With r2SCAN+rVV10//rev-vdW-DF2, we obtain for the step NH3* → NH2* + H* on hfac-precovered Ru(0001) (1.3 hfac/nm²) (1.59 nm² cell, hfac: hexafluoroacetylacetonate) (remark: the same calculation in rev-vdW-DF2 missed its lab check on clean surfaces' barriers; the clean surface's cell may differ in width) a coverage-induced shift of the transition-state energy from its clean-surface value, both relative to the gas phase of -0.03 eV.
Calculations on lanthanum-doped Hf0.75Zr0.25O2, antipolar orthorhombic phase (Pbca), 6.25% of cation sites doped, 1.56% of oxygen sites vacant as compensation (stress-free, one quasi-random Hf23Zr7La2O63 cell) with r2SCAN+rVV10 yield an effective CN of La of 6.5, a mean interatomic distance from La to its bonded neighbors of 2.386 Å, an effective CN of Hf of 6.7, a mean interatomic distance from Hf to its bonded neighbors of 2.132 Å, an effective CN of Zr of 6.7 and a mean interatomic distance from Zr to its bonded neighbors of 2.149 Å.
Calculations on Al3 cluster adsorbed on clean GaN(10-10) (lowest form found, unreacted with the surface) with rev-vdW-DF2 (remark: the same calculation in r2SCAN+rVV10 missed its lab check; the intact adatom is only metastable) yield a cluster binding energy per atom vs. separated adatoms on the surface (positive = bound) of 0.38 eV and a dissociation energy for loss of one atom as an isolated adatom of 0.54 eV.
Calculations on an isolated W adatom on a pseudomorphic Ru monolayer on Mo(110) with transition-state theory on RPBE (remark: not checked against measurements; probably depends on the cell's size; the added element's arrangement is assumed; the prefactor is assumed, and may be tenfold off) yield a k_hop per path along the easiest direction (T = 25 °C) of 15 s⁻¹, a k_hop per path along the easiest direction (T = 100 °C) of 4100 s⁻¹, a k_hop per path along the easiest direction (T = 250 °C) of 2.6e+06 s⁻¹ and a k_hop per path along the easiest direction (T = 400 °C) of 1e+08 s⁻¹.
Calculations on a freestanding 0.81-nm-diameter nanowire oriented along the [100] direction of OsSi (osmium monosilicide) (Pm-3m) (12 atoms per repeat, as Os6Si6) with RPBE on rescaled r2SCAN geometries (remark: functionals differ widely on its moments; its moments gain little, and may vanish with more k-points) yield a density of states at the Fermi level of 0.976 states/(eV atom).
Calculations on the formation of [Cd(C10H12N2O8)(H2O)]²⁻ and 6 H2O from aqueous [Cd(H2O)7]²⁺ and C10H12N2O8⁴⁻ (ligand, in any protonation state: ethylenediaminetetraacetate) with ωB97M-V/SMD//B3LYP-D4 with no outer waters (remark: this method missed its lab check; the method's mean absolute error on like measurements is 9.3 log units) yield a log10 of the complex formation constant at 25 °C of 41.5 and a standard reaction free energy ΔG° at 25 °C of -237.1 kJ mol⁻¹.
Calculations on the band of the scissor of NH2 bonded to Si (3 modes per cell) at the reacting site before the step N-H* + Si(nPr)(OMe)3 → N-Si(nPr)(OMe)2* + MeOH on (0001)-oriented β-Si3N4 with 6.0 NH2 and 6.0 NH surface species per nm² (1.5 nm² cell) with rev-vdW-DF2 (remark: not checked against measurements) yield an IR band intensity per simulation cell (electric field along the surface normal) of 87 km/mol.
With harmonic transition-state theory on RPBE//rev-vdW-DF2, we obtain for the surface reaction Rh(CH2CHCH2)3(ads) + O(ads) → Rh(CH2CHCH2)2(CH2CHCH)(ads) + OH(ads) on Rh(211) bearing 7.9 preadsorbed O per nm² (1.78 nm² cell) (remark: the layer rearranges into a higher form than its reference, and a lower one may exist; the barrier may be far too high, as the path may not begin at the reactant's lowest pose; may be too fast, as any rise to the separated fragments isn't counted) a log₁₀(k_1/s⁻¹), forward step, per site with θ = 1 for each adsorbed reactant, T = 200 °C of -3.3, a log₁₀(k_1/s⁻¹), forward step, per site with θ = 1 for each adsorbed reactant, T = 300 °C of -0.5 and a log₁₀(k_1/s⁻¹), forward step, per site with θ = 1 for each adsorbed reactant, T = 400 °C of 1.5.
Calculations on vacancy-assisted Fe migration in RhSi (rhodium silicide) (Pnma) (on Rh's site, paired with a vacancy of Rh, axes b < a < c) with optB86b-vdW on r2SCAN geometries (remark: not checked against measurements; an upper bound; activation energies built on it missed their lab check) yield an energy barrier for migration parallel to [010] of 2.54 eV, an upper bound on E_m for in-plane migration in (001) of 2.63 eV, an E_m (3D), upper bound of 2.99 eV and a maximum saddle-point energy of the dopant-moving jumps, with the lowest dopant–vacancy pair as zero of 2.54 eV.
Calculations on the reaction Ni(CH2CHCH2)(Cp)* → Ni(Cp)* + CH2CHCH2* on Si-terminated NiSi2(111) precovered with 5.2 CH2CHCH2 per nm² (1.15 nm² cell) with rev-vdW-DF2 (remark: this method missed its lab check on clean surfaces' barriers; the barrier may be too high, as the path starts above the reactants' lowest state; counts from the reactant's rearranged layer; the top may be too high, as its layer is in a higher form than the reactant's; the search may have missed a lower arrangement of the layer; the path may rise further; a lower path may have been missed; only an estimate, as no saddle converged) yield a transition-state energy referenced to the vapour-phase reactant of 3.23 eV.
Calculations on the step SiH4* + I* → SiH3* + HI* on Mo5Si3(110) with Si termination with rev-vdW-DF2 (remark: this method missed its lab check; the barrier may be too low, as DFT didn't follow the whole path; a much lower path may exist) yield an E_act vs. separately adsorbed reactants of 2.37 eV.
With r²SCAN, we obtain for an additional S atom in a-TiN (in one cell, at the most stable site, with nearby atoms Ti 2.39, Ti 2.50, Ti 2.53, Ti 2.55, Ti 2.62, Ti 2.71 Å away, without zero-point energy) (remark: not checked against measurements; a site's energy may be too low, if the glass itself settled; a most stable site has a host atom moved to another place, and a lower one may have been missed; a learned potential made the glass) a ΔE_sol per atom from triplet S2(g) at the lowest-energy site of -3.45 eV.
Calculations on migration of the F interstitial in TiTaN2 (I4_1/amd) (in the fastest direction, nearly isotropic, under 1 bar of F2, as if the solution stayed dilute and no compound formed) with RPBE + harmonic transition-state theory on rescaled r2SCAN geometries and vibrations (remark: not checked against measurements; the real crystal is probably full of vacancies, unlike this ideal one) yield a log10 P (permeability in atoms/m/s, T = 100 °C) of -19.6, a log10 P (permeability in atoms/m/s, T = 400 °C) of -2.7 and a log10 P (permeability in atoms/m/s, T = 800 °C) of 5.1.
Calculations on substitutional Bi adjacent to substitutional S (Bi(Ge)–S(Ge)) in diamond-cubic germanium (Fd-3m) (net spin 0 μB at charge +1 and 1 μB at charge 0) with HSE (remark: it has rearranged away from the named sites; one charge is never the lowest (negative U)) yield a generalised configuration coordinate offset ΔQ between the +1 and 0 charge states of 4.04 amu^½ Å and a maximum displacement of any atom between the q = +1 and q = 0 geometries of 0.25 Å.
Calculations on a missing Ge atom close to the GeO2/Ge(001) heterointerface (5.1 Å into the Ge from interface 1, at a site bonded to 4 Ge) with HSE (remark: one site in one model; this method missed its lab check) yield a Fermi-contact term A_iso for Ge-73, atom of highest spin density, q = -1 of -122.7 MHz.
With r2SCAN+rVV10, we obtain for the removal of one surface atom as H2O(g) on rearranged OH-terminated amorphous SiO2 after adsorption of 4.1 HF/nm² (1.45 nm² cell) (remark: not checked against measurements; a rebuilt layer, which a real surface needn't reach; an upper bound; one patch of a glass that a learned potential made) a removal energy at the easiest site found, with any ligands taken from the surface of 0.82 eV.
With r2SCAN on HSE06 geometries, we obtain for a Mg-for-Ge substitution (Mg(Ge)) in α-quartz germanium dioxide (charge +2, spin 2, about C1 symmetry, nucleus: Ge with 4 O at 1.72 to 1.82 Å, 3.42 Å from the atom with the most spin) (remark: a lower, rearranged state exists; the ground state is unsure) an e²qQ/h of ⁷³Ge of -37.3 MHz and a spin density integrated over the atom's Voronoi cell of -0.013 electrons.
With r2SCAN ΔSCF, we obtain for N on C's site next to Sc on Si's site in 4H-SiC (P63mc) (4H polytype, charge 0, on the C site with 4 Si at 1.88 to 1.90 Å and the Si site with 4 C at 1.88 to 1.89 Å, atom: N with 3 Si at 1.83 Å and 1 Sc at 2.11 Å, part of the defect) (remark: such values missed their lab check) a ΔE_B(N 1s) relative to N_C (q = +1) of -1.18 eV, an initial-state term of ΔE_B(N 1s) (reference: N on the C site, defect charge +1) of -1.36 eV and a final-state component of the N 1s CLS (vs. N_C with q = +1) of 0.18 eV.
Calculations on a Ca-for-Hf substitution adjacent to the Cu interstitial (Ca(Hf)–Cu(i)) in monoclinic hafnium oxide (charge 0, spin 1/2, about C1 symmetry, nucleus: Ca with 7 O at 2.19 to 2.40 Å and 1 Cu at 2.52 Å, part of the defect, 2.52 Å from the atom with the most spin) with PBEsol on HSE06 geometries (remark: the isotropic part lacks core polarization) yield an isotropic ⁴³Ca hyperfine coupling a of 1.26 MHz and an anisotropic ⁴³Ca hyperfine constant b (A∥ = a + 2b) of -0.10 MHz.
Calculations on vacancy-compensated La-doped HfO2 (monoclinic, P21/c) with 6.25% La on cation sites and 1.56% vacancies on O sites (clamped to the polar phase's (001) plane at 0% biaxial strain, in its own lowest orientation, one quasi-random Hf30La2O63 cell) with DFT-LDA (remark: not checked against measurements) yield a film energy relative to the polar orthorhombic phase (Pca2_1) film of -17.3 meV per formula unit.
With PBEsol on r2SCAN geometries, we obtain for vacancy-assisted Cd migration in AuAl2 (purple plague) (Fm-3m) (on Al's site, paired with a vacancy of Al, rich limits set by the pure elements or spontaneous vacancies, ignoring other compounds) (remark: the same calculation in r2SCAN missed its lab check; diffusion in real samples may be far faster) an Au-rich activation energy for diffusion via equilibrium vacancies of 2.16 eV and an Al-rich activation energy for diffusion via equilibrium vacancies of 2.83 eV.
With HSE, we obtain for a Ca-for-Al substitution adjacent to a Mg-for-Al substitution (Ca(Al)–Mg(Al)) in wurtzite aluminum nitride (charge +1, spin 3/2, about Cs symmetry, nucleus: Ca with 5 N at 2.20 to 2.75 Å, part of the defect, 2.2 Å from the atom with the most spin) (remark: a state with opposed spins is lower; the ground state is unsure; the isotropic part lacks core polarization) a smallest-magnitude principal value of the ⁴³Ca hyperfine tensor of -22.8 MHz, a Ca-43 hyperfine principal value with the intermediate modulus of -29.8 MHz and a principal ⁴³Ca hyperfine coupling largest in magnitude of -31.1 MHz.
With r2SCAN+rVV10//rev-vdW-DF2, we obtain for the reaction Ni(tmeda)Cl2* → Ni(tmeda)Cl* + Cl* on Al/Ni-terminated NiAl(110) precovered with 6.1 Cl per nm² (1.64 nm² cell, tmeda: tetramethylethylenediamine) (remark: the same calculation in rev-vdW-DF2 missed its lab check on clean surfaces' barriers; the barrier may be too high, as the path starts above the reactants' lowest state; the layer rearranges into a higher form than its reference, and a lower one may exist; the search may have missed a lower arrangement of the layer; no saddle was found on the path; may be bound too weakly, as this method favours another spin) a ΔE_max of the proposed path vs. adsorbed reactant of 0.50 eV and a coverage-induced shift of the proposed path's energy maximum (vs. clean surface, gas-phase reference) of 0.21 eV.
Calculations on a C atom (in C4H12N2Si; bonded to 3 H and N; C-N 1.50 Å) of reacted SiH(NMe2)3 (split into C4H12N2Si (on Ga and O), H (on Ga) and C2H6N (on Ga)) on bare β-Ga2O3(010) (coverage 0.73 per nm²) with HSE06 ΔSCF on r2SCAN+rVV10 geometries (remark: not checked against measurements; the surface is metastable, as it has a lower form; other products may be lower) yield a C 1s XPS chemical shift vs. gas-phase SiH[N(CH3)2]3 (C bonded to 3 H and N) of 0.71 eV.
With LDA on r2SCAN+rVV10 geometries, we obtain for a t-phase (P42/nmc) ZrO2(100) capacitor with shorted top and bottom Ni(001) electrodes (8 cation planes thick, clamped to the polar phase's lattice, pseudocubic indices, fourfold axis in the plane along the polar phase's long axis, fcc Ni strained to fit the film, abrupt single-domain model) (remark: not checked against measurements) a change in the capacitor's total energy on going from the polar film to this phase of 49 meV per formula unit and a part of the energy relative to the polar capacitor that comes from the two interfaces and the field of 0.16 J m⁻².
Calculations on the gas-phase ligand-exchange reaction Hf(C2H5)F3 + Zn(C2H5)2 → Hf(C2H5)2F2 + Zn(C2H5)F with collision-limit rate theory on ωB97M-V//ωB97X-D3(BJ) (remark: not checked against measurements; no saddle was found, and the real rate may be far lower) yield a log10 P_rxn per collision (upper limit, 100 °C, high-P limit) of -15.7, a log10 P_rxn per collision (upper limit, 200 °C, high-P limit) of -12.4, a log10 P_rxn per collision (upper limit, 300 °C, high-P limit) of -10.3 and a log10 P_rxn per collision (upper limit, 400 °C, high-P limit) of -8.7.
With CCSD(T)//ωB97X-D3(BJ), we obtain for the gas-phase dissociative electron attachment e⁻ + BBr3(PMe3) → BBr2(PMe3)⁻ + Br (remark: not checked against measurements) a thermodynamic threshold (T = 0 K) of 3.37 eV.
With GGA-PBEsol, we obtain for the band of the Si-H stretch of SiH bonded to three Si (2 modes per cell) at the reacting site after the step SiHCl3(g) → SiHCl2* + Cl* (at two neighbouring top atoms (bare Si and bare Si)) on otherwise hydrogen-terminated Si(111) surface (1.2 nm² cell) (remark: the product may have lower forms) an average length of the bonds undergoing the stretching vibration of 1.504 Å.
With HSE, we obtain for a B-for-Mg substitution adjacent to a Ti-for-Mg substitution (B(Mg)–Ti(Mg)) in rocksalt magnesium oxide (charge -1, spin 1, about Cs symmetry, nucleus: O with 4 Mg at 1.89 to 2.09 Å and 1 Ti at 2.08 Å, 2.08 Å from the atom with the most spin) a net p-electron spin within the atom's projector augmented-wave sphere of -0.016 electrons.
With r2SCAN on r2SCAN+rVV10 geometries, we obtain for an N atom (bonded to 2 H and C, and to Ir of the surface; donating 2 H bonds to O) of intact adsorbed tBuNH2 on Ir(111) with a quarter monolayer of O adsorbed at fcc hollows in a (2×2) pattern (coverage 0.98 per nm²) a net Bader charge of the nitrogen atom in the ground state of -1.12 e, a QTAIM charge of N in the presence of the core hole, including the hole's charge of -1.24 e and a ΔN_Bader of the adsorbate (core-hole state minus ground state, overestimates charge transfer) of 0.42.
With r²SCAN, we obtain for cleavage on the (100) plane of InAs (F-43m) (cut between atomic planes 1.53 Å apart, with In outermost on one side and As on the other) (remark: may depend on the slab's thickness) a largest magnetic moment on any atom after complete rigid separation of 0.52 μB.
Calculations on a Cl atom (in Cl3Si; bonded to Si; one of 3 alike) of reacted SiCl4 (split into Cl3Si (on O) and Cl (on La)) on hydroxyl-covered hexagonal La2O3(0001) bearing 10.0 OH groups per square nanometer (coverage 0.83 per nm²) with r2SCAN ΔSCF on r2SCAN+rVV10 geometries (remark: its lab check passed, but had no case like this; one of several forms of this termination; the surface is metastable, as it has a lower form; other products may be lower; a little less sure, as it converged slowly) yield a binding energy E_b of the chlorine 2p3/2 level with respect to the vacuum level of the surface without adsorbates (calibrated to one measured line) of 203.81 eV.